{"formula": "amorphous 2:1:2 indium-gallium-zinc oxide", "case": "O atom (bonded to 3 In; 2.63 Å from the defect) at interstitial H (charge -1; as H on metal; nearest metals Zn at 1.6 Å, In at 2.1 Å, In at 2.6 Å, In at 3.0 Å and In at 3.4 Å)", "xc": "DFT-r2SCAN", "remark": "such values missed their lab check; a learned potential made the glass; usually not the lowest form at this charge", "quadrupole coupling C_Q of ¹⁷O [MHz]": 4.92, "field-gradient asymmetry η": 0.17}
{"formula": "the reaction N(CH3)2* → CH3NCH2* + H* on Al-terminated Al3Ta(110) precovered with 17.2 Al per nm²", "case": "1.4 nm² cell", "xc": "optB88-vdW//rev-vdW-DF2", "remark": "the same calculation in rev-vdW-DF2 missed its lab check on clean surfaces' barriers; the barrier may be too high, as the path starts above the reactants' lowest state; the saddle has no imaginary mode on a rigid slab", "activation barrier from the adsorbed reactant [eV]": 1.72, "energy of the transition state less that on the clean surface, both relative to the gas [eV]": 0.41}
{"formula": "amorphous oxide of Ga and Zn in the atomic ratio 1:1", "case": "Zn atom (bonded to 3 O and 1 H; to 4 O without the defect; 1.66 Å from the defect) at an O vacancy with one H 4.0 Å away (charge -1; as H on metal; the missing O was bonded to 2 Ga and 2 Zn; the metals nearest to the vacant site are Ga at 1.3 Å, Zn at 1.8 Å, Zn at 2.1 Å, Zn at 3.2 Å and Zn at 3.4 Å)", "xc": "DFT-r2SCAN", "remark": "such values missed their lab check; a learned potential made the glass; metals trap two of the electrons", "quadrupole coupling C_Q of ⁶⁷Zn [MHz]": 25.0, "field-gradient asymmetry η": 0.69}
{"formula": "aluminum at the coincidence-lattice interface of rhodium (111) with the oxygen-terminated (0001) face of α-quartz SiO2", "case": "substituting for Rh 1.4 Å from the interface plane, towards the SiO2, one solute atom per 0.81 nm², matched at 13:4 surface cells, rotated by 13.9°, SiO2 strained by -1.5% and -1.5%", "xc": "DFT-r2SCAN", "remark": "not checked against measurements; an idealized interface, with no sites tried inside the SiO2; may depend strongly on the coverage", "segregation energy from a substitutional site in bulk Rh (negative if bound) [eV]": -2.52}
{"formula": "hydroxylated m-HfO2(-111) surface with 2.3 nm⁻² terminal and 2.3 nm⁻² bridging OH", "case": "reaction O-H* + NbF5 → O-NbF4* + HF (first ligand exchange), lateral cell size 1.31 nm²", "xc": "transition-state theory on HSE06-D3(BJ)//r²SCAN+rVV10", "remark": "r2SCAN+rVV10 missed its lab check on barriers; other bonds change too; the products lie above the transition state", "log10 of the rate constant of crossing the barrier in s⁻¹ (from the adsorbed state, 100 °C)": 0.1, "log10 of the rate constant of crossing the barrier in s⁻¹ (from the adsorbed state, 200 °C)": 2.8, "log10 of the rate constant of crossing the barrier in s⁻¹ (from the adsorbed state, 300 °C)": 4.5, "log10 of the rate constant of crossing the barrier in s⁻¹ (from the adsorbed state, 400 °C)": 5.8}
{"formula": "hydroxylated α-Al2O3(0001), with 15.3 bridging OH per nm²", "case": "band of the C-C stretch of CH bonded to two C and Ru (one mode per cell) at the reacting site after the step O-H* + RuCp2 → O-Ru(C5H5)* + CpH, 1.4 nm² cell", "xc": "DFT-PBEsol", "remark": "such values missed their lab check in r2SCAN+rVV10; the product may have lower forms", "harmonic wavenumber [cm-1]": 1101}
{"formula": "added fluorine atom in amorphous Ti47N33O20", "case": "mean of the values at each cell's most stable position", "xc": "DFT-r2SCAN", "remark": "a most stable site has a host atom moved to another place, and a lower one may have been missed; a learned potential made the glass", "distance from F to the nearest host atom [Å]": 2.02, "coordination number of F": 2.7}
{"formula": "Si(100)-(2×1):Cl with Cl–Si–Si–Cl dimers", "case": "surface Cl atom (bonded to Al of the adsorbate; 2.7 Å above the adsorbate-free surface's top heavy atom) beside reacted AlHMe2 (split into CH4AlCl (with Cl from the slab, on Cl) and CH3 (on Si)), surface coverage 0.85 nm⁻²", "xc": "r²SCAN on r²SCAN+rVV10 geometries", "remark": "other products may be lower", "Bader charge of Cl (ground state) [e]": -0.82, "Bader charge of Cl (with the core hole, counting its charge) [e]": 0.02}
{"formula": "AlRu", "sg": "No. 221", "case": "vacancy-mediated migration of Cd, substitutional on the Ru site, paired with a Ru vacancy, chemical potentials limited by the elemental phases or spontaneous vacancy formation, competing compounds neglected", "xc": "DFT-r2SCAN", "remark": "this method missed its lab check; an upper bound; diffusion in real samples may be far faster", "activation energy of diffusion with equilibrium vacancies (Ru-rich) [eV]": 3.89, "activation energy of diffusion with equilibrium vacancies (Al-rich) [eV]": 2.47}
{"formula": "BiSbTe3", "sg": "No. 10", "case": "point defect Cr_Sb, ordered alloy", "xc": "r²SCAN+rVV10", "distance from the Cr atom to its nearest neighbour, Te (charge 0) [Å]": 2.80, "displacement of the Cr atom from the lattice site (charge 0) [Å]": 0.24, "distance from the Cr atom to its nearest neighbour, Te (charge -1) [Å]": 2.84, "displacement of the Cr atom from the lattice site (charge -1) [Å]": 0.18}
{"formula": "Al(CH2CHCH2)(C2H5)2 adsorbed on Al-terminated Ni2Al3(10-11)", "xc": "detailed balance with unit sticking on RPBE//rev-vdW-DF2", "remark": "the same calculation in rev-vdW-DF2 missed its lab check on binding energies", "log10 of the desorption rate constant in s⁻¹ (200 °C)": 8.6, "log10 of the desorption rate constant in s⁻¹ (300 °C)": 10.4, "log10 of the desorption rate constant in s⁻¹ (400 °C)": 11.7}
{"formula": "the reaction CH3C(O)2CHC(CH3)O* + O* → CH3C(O)2CHC(CH2)O* + OH* on Ir(100)", "xc": "harmonic transition-state theory on RPBE//rev-vdW-DF2", "log10 of the forward rate constant in s⁻¹ (200 °C, per site at unit coverages)": 6.6, "log10 of the forward rate constant in s⁻¹ (300 °C, per site at unit coverages)": 7.7, "log10 of the forward rate constant in s⁻¹ (400 °C, per site at unit coverages)": 8.6, "log10 of the backward rate constant in s⁻¹ (300 °C, per site at unit coverages)": 2.1}
{"formula": "LaF3(0001)", "case": "ligand transfer F* + ZrCl4 → Cl* + ZrFCl3, which hands Cl to a top La atom (originally bonded to 9 F), A = 1.33 nm² per surface cell", "xc": "ωB97M-V//r²SCAN+rVV10", "remark": "not checked against measurements", "adsorption energy before reaction (negative if bound) [eV]": -2.23, "reaction energy (from the separated reactants to the separated products) [eV]": -0.44, "reaction energy (from the separated reactants to the adsorbed products, before desorption) [eV]": -2.28, "desorption energy of the gaseous product [eV]": 1.84}
{"formula": "cubic Y2O3", "sg": "Ia-3", "case": "N on O's site next to N on O's site, charge +1, spin 1/2, about C2 symmetry, nucleus: O with 4 Y at 2.23 to 2.35 Å, 3.52 Å from the atom with the most spin, mean of 2 alike", "xc": "DFT-HSE06", "principal ¹⁷O hyperfine value (smallest in size) [MHz]": 0.04, "principal ¹⁷O hyperfine value (middle in size) [MHz]": -0.05, "principal ¹⁷O hyperfine value (largest in size) [MHz]": -0.78, "core-polarization part of the isotropic ¹⁷O hyperfine coupling [MHz]": 0.10}
{"formula": "zinc blende Al0.67Sc0.33N with As on 4.17% of the anion sites", "case": "stress-free, one quasi-random Al32Sc16N46As2 cell", "xc": "DFT (LDA)", "remark": "not checked against measurements", "lattice constant a [Å]": 4.543}
{"formula": "amorphous 2:1:1 indium-gallium-zinc oxide", "case": "O atom (bonded to 2 In and 1 Zn; to 2 In and 2 Zn without the defect; 3.57 Å from the defect) at an O vacancy with one H 2.6 Å away (charge -1; as H on metal; the missing O was bonded to 2 In and 2 Zn; the metals nearest to the vacant site are Zn at 1.6 Å, In at 1.9 Å, In at 2.1 Å, Zn at 2.5 Å and Zn at 3.5 Å)", "xc": "DFT-r2SCAN", "remark": "such values missed their lab check; a learned potential made the glass; metals trap two of the electrons, and in HSE06 such forms are almost never as stable as charge +1; the sign means little, as η is near 1", "quadrupole coupling C_Q of ¹⁷O [MHz]": -5.35, "field-gradient asymmetry η": 0.91}
{"formula": "OH-terminated bixbyite In2O3(111) with a bridging OH density of 3.4 nm⁻²", "case": "surface In atom (bonded to 5 O, and to N of the adsorbate; 1.3 Å below the adsorbate-free surface's top heavy atom; one of 2 alike) beside the adsorbed product of the step OH* + NH3 → NH2* + H2O, surface coverage 0.56 nm⁻²", "xc": "r²SCAN on r²SCAN+rVV10 geometries", "remark": "the product may have lower forms", "Bader charge of In (ground state) [e]": 1.91, "Bader charge of In (with the core hole, counting its charge) [e]": 2.32, "range of the initial-state In 3d5/2 shifts over the like atoms (highest less lowest) [eV]": 0.14}
{"formula": "amorphous SiO2 with 4.1 OH per nm²", "case": "C atom (in a molecule with no bond to the surface; bonded to 3 H and C; one of 2 alike) of intact adsorbed HNEt2, coverage 0.69 per nm²", "xc": "PBEsol ΔSCF on r²SCAN+rVV10 geometries", "remark": "its lab check passed, but had no case like this; one small patch, and a learned potential made the glass; the surface is metastable, as it has a lower form; at best metastable, as a reacted form is lower", "core-level C 1s binding energy (from the vacuum level of the adsorbate-free surface, calibrated to one measured line) [eV]": 290.05}
{"formula": "Pca2₁ ZrO2 with an uncompensated oxygen-vacancy concentration of 3.12% of the O sublattice", "case": "film normal (111), -2% biaxial strain, Zr32O62 supercell, collective polarization reversal through the tetragonal phase", "xc": "DFT-PBEsol", "remark": "not checked against measurements", "switching barrier [meV per formula unit]": 38.1, "energy of the reversed state relative to the start, with the dopants left in place [meV per formula unit]": -2.2, "spontaneous polarization (half the charge switched along c) [μC/cm²]": 61.5}
{"formula": "NH2/NH-terminated β-Si3N4(10-10) (4.5 and 4.5 nm⁻², respectively)", "case": "reaction N-H* + WF6 → N-WF5* + HF (first ligand exchange), lateral cell size 1.32 nm²", "xc": "transition-state theory on HSE06-D3(BJ)//r²SCAN+rVV10", "remark": "r2SCAN+rVV10 missed its lab check on barriers; other bonds change too", "log10 of the rate constant of crossing the barrier in s⁻¹ (from the adsorbed state, 400 °C)": 7.3}
{"formula": "amorphous InGaZnO4 with 6.9 OH groups/nm²", "case": "C atom (in C6H14O2Ti; bonded to 3 H and C; one of 4 alike) of the adsorbed product of the step O-H* + O-Ti(OiPr)3* → (O)2Ti(OiPr)2* + iPrOH (earlier: Ti(OiPr)4 binds at O-H and loses OiPr as iPrOH), surface coverage 0.86 nm⁻²", "xc": "PBEsol ΔSCF on r²SCAN+rVV10 geometries", "remark": "its lab check passed, but had no case like this; one small patch, and a learned potential made the glass; the surface is metastable, as it has a lower form; the product may have lower forms", "core-level C 1s binding energy (from the vacuum level of the adsorbate-free surface, calibrated to one measured line) [eV]": 289.67}
{"formula": "InF3(01-12)", "case": "ligand transfer F* + SiBr4 → Br* + SiFBr3, which hands Br to a top In atom (originally bonded to 6 F), 1.17 nm² cell", "xc": "transition-state theory on ωB97M-V//r²SCAN+rVV10", "remark": "r2SCAN+rVV10 missed its lab check on barriers", "log10 of the rate of crossing the barrier in s⁻¹ (from the gas at 1 Torr, per free site, 150 °C)": 2.3, "log10 of the rate of crossing the barrier in s⁻¹ (from the gas at 1 Torr, per free site, 250 °C)": 1.9, "log10 of the rate of crossing the barrier in s⁻¹ (from the gas at 1 Torr, per free site, 350 °C)": 1.8, "log10 of the rate constant of crossing the barrier in s⁻¹ (from the adsorbed state, 150 °C)": 9.1, "log10 of the rate constant of crossing the barrier in s⁻¹ (from the adsorbed state, 250 °C)": 9.7, "log10 of the rate constant of crossing the barrier in s⁻¹ (from the adsorbed state, 350 °C)": 10.1}
{"formula": "gaseous NiPr2", "case": "name: diisopropylaminyl radical", "xc": "binary-encounter-Bethe (BEB) theory on G0W0 levels//ωB97X-D3(BJ)", "remark": "not checked against measurements", "electron-impact ionization rate coefficient (Maxwellian electrons, kT = 2 eV) [m³/s]": 3.6e-16, "electron-impact ionization rate coefficient (Maxwellian electrons, kT = 3 eV) [m³/s]": 3.2e-15, "electron-impact ionization rate coefficient (Maxwellian electrons, kT = 5 eV) [m³/s]": 2.3e-14, "electron-impact ionization rate coefficient (Maxwellian electrons, kT = 10 eV) [m³/s]": 1.3e-13}
{"formula": "vacancy-compensated Y-doped Pca2₁ HfO2, Y on 6.25% of cation sites and vacancies on 1.56% of O sites", "case": "(001) thin film, in-plane biaxial strain -2%, one Hf30Y2O63 quasirandom supercell, homogeneous ferroelectric switching along the polar/spacer layer-exchange path", "xc": "DFT-PBEsol", "remark": "not checked against measurements", "switching barrier [meV per formula unit]": 63.8, "energy of the reversed state relative to the start, with the dopants left in place [meV per formula unit]": 22.8, "spontaneous polarization (half the charge switched along c) [μC/cm²]": 54.7}
{"formula": "amorphous ZrO2 sandwiched between TiN(001) electrodes with 5.2 additional O atoms/nm²", "case": "Ti atom (bonded to 1 O at 1.97 Å and 5 N at 2.10 to 2.15 Å; 2.0 Å from the defect's centre; in the electrode's outer plane) at an O vacancy (2.0 Å into the amorphous ZrO2 from the electrode's outer plane) in a stack", "xc": "DFT-r2SCAN", "remark": "one small model of the interface; includes a wider rearrangement of the stack; atoms move off their sites; the defect has rebonded away from its first site", "Bader charge of Ti (ground state) [e]": 2.03}
{"formula": "orthorhombic Ta2Bi2SrO9", "sg": "No. 36", "case": "point defect Cr_Ta, under the most favourable growth conditions for the dopant, Δμ_Cr = -4.07 eV and Δμ_Ta = -7.97 eV relative to the elemental phases", "xc": "r²SCAN with HSE06 band edges", "remark": "not checked against measurements", "formation energy with Fermi level at valence band top (charge +1) [eV]": -0.02, "formation energy with Fermi level at valence band top (charge 0) [eV]": 1.20, "formation energy with Fermi level at valence band top (charge -1) [eV]": 2.98, "formation energy with Fermi level at valence band top (charge -2) [eV]": 4.97}
{"formula": "bare Ag(111)", "case": "ordered monolayer of the phosphonic acid C7H9O3P (R-PO(OH)2 → RPO3H* + ½ H2, R = benzyl), 4.63 molecules per nm², 2 per cell", "xc": "rev-vdW-DF2", "remark": "this kind of calculation missed its lab check; such tilts were far too large", "mean tilt of the tails from the surface normal [degrees]": 21.5}
{"formula": "otherwise H-passivated Ge(110) surface", "case": "reaction Ga(CH3)2* + H* → GaCH3* + CH4(g) (elimination from an adsorbed fragment; the group's CH3 leaves with the other site's H) at two bonded surface atoms (Ge-Ga(CH3)2 and Ge-H), lateral cell area of 1.36 nm²", "xc": "transition-state theory on RPBE//r²SCAN+rVV10", "remark": "not checked against measurements", "log10 of the rate constant of crossing the barrier in s⁻¹ (300 °C)": -1.8, "log10 of the rate constant of crossing the barrier in s⁻¹ (400 °C)": 0.4, "log10 of the rate constant of crossing the barrier in s⁻¹ (500 °C)": 2.0}
{"formula": "the aqueous cleavage of the Ge-O bond of Ge(OGeH3)2(OH)-OGeH3 (a cluster model of GeO2) by H2O2 (keeping its O-O bond)", "case": "3 further explicit waters, etchant at 1 mol/L, associative path", "xc": "r²SCAN-D4/SMD//B3LYP-D4", "remark": "this method missed its lab check", "Gibbs energy barrier at 25 °C (largest rise from the reactants or any minimum reached first) [kJ/mol]": 43.8, "log10 of the Eyring rate per bond in s⁻¹ (25 °C, 1 mol/L of etchant)": 5.1}
{"formula": "OH-terminated 4H-SiC(0001) (one OH per surface Si atom)", "case": "N atom (in C6H18N3Ti; bonded to 2 C and Ti; one of 3 alike) of the adsorbed product of the step O-H* + Ti(NMe2)4 → O-Ti(NMe2)3* + HNMe2, surface coverage 1.02 nm⁻²", "xc": "HSE06 ΔSCF on r²SCAN+rVV10 geometries", "remark": "its lab check passed, but had no case like this; an idealized termination; the product may have lower forms", "core-level N 1s binding energy (from the vacuum level of the adsorbate-free surface, calibrated to one measured line) [eV]": 402.86}
{"formula": "BN", "sg": "F-43m", "case": "S on N's site next to a vacancy of B, charge -1, spin 1/2, about C3v symmetry, nucleus: B with 3 N at 1.54 to 1.57 Å and 1 S at 1.84 Å, 1.84 Å from the atom with the most spin, mean of 3 alike", "xc": "DD-PBE0 on HSE06 geometries", "isotropic ¹¹B hyperfine coupling a [MHz]": -2.82, "axial ¹¹B hyperfine coupling b (A∥ = a + 2b) [MHz]": 1.38, "quadrupole coupling eQVzz/h of ¹¹B [MHz]": -0.33, "net spin on the atom (in its Voronoi cell) [electrons]": 0.014}
{"formula": "hydroxylated monoclinic ZrO2(001), with 7.5 bridging OH per nm²", "case": "N atom (in C9H17N2Zr; bonded to 2 C and Zr, and to Zr of the surface) of the adsorbed product of the step O-H* + ZrCp(NMe2)3 → O-Zr(C5H5)(NMe2)2* + HNMe2, coverage 0.93 per nm²", "xc": "PBEsol ΔSCF on r²SCAN+rVV10 geometries", "remark": "not checked against measurements; the product may have lower forms", "core-level N 1s binding-energy shift (relative to N bonded to 2 C and Zr in gaseous ZrCp(NMe2)3, a mean over 3 such atoms) [eV]": -0.02}